Calculated properties

[DFT (r2SCAN)] Au8Zn2Sb (space group C2/m): free-carrier plasma frequency = 5.60 eV, root-mean-square Fermi velocity = 9.05 ×10⁵ m/s, ρ0λ product = 14.9 ×10⁻¹⁶ Ω m², smallest principal plasma frequency = 5.53 eV, maximum Drude plasma frequency = 5.69 eV, ρ × λ (best axis) = 14.6 ×10⁻¹⁶ Ω m²
[hybrid DFT (HSE06)] Ca13Y6F43 (space group R3): computed energy band gap = 1.53 eV
[DFT (r2SCAN)] Rh2 Sc1 Y1 (space group P4/mmm, No. 123): Im ε_inter at ħω = 0.5 eV = 83, Im ε_inter at ħω = 0.75 eV = 46, Im ε_inter at ħω = 1 eV = 35, Im ε_inter at ħω = 1.25 eV = 21, Im ε_inter at ħω = 1.5 eV = 15, Im ε_inter at ħω = 2 eV = 9.8
[r²SCAN+U] alpha-iron(II) molybdate: net magnetization = 0.00 μB per atom
[r²SCAN+U] Cs1 F8 Rb2 U1 (space group I4̄m2, No. 119): μ_U = 0.87 μB
[DFT (r2SCAN)] MgPt (space group Pm-3m): free-carrier plasma frequency = 7.54 eV, root-mean-square Fermi velocity = 8.56 ×10⁵ m/s, ρ0λ product = 7.96 ×10⁻¹⁶ Ω m²
[DFT (r2SCAN)] Fe2Ni9Au (space group P4/mmm) (remark: metallic, and in good metals electrons carry most of the heat): Pugh's ductility index (B/G) = 2.21, longitudinal sound velocity vL = 5.68 km s⁻¹, sound velocity vT (shear mode) = 3.02 km s⁻¹, average sound speed v_avg = 3.37 km s⁻¹, Debye temp. = 447 K, minimum lattice thermal conductivity = 1.3 W/(m K)
[r²SCAN+U] Ca1 O12 P3 Ti1 W1 (space group Cc, No. 9): average Bader volume per Ca atom = 13.3 Å3, average Bader volume per Ti atom = 8.1 Å3, average Bader volume per W atom = 11.3 Å3, average Bader volume per P atom = 2.8 Å3, average Bader volume per O atom = 16.2 Å3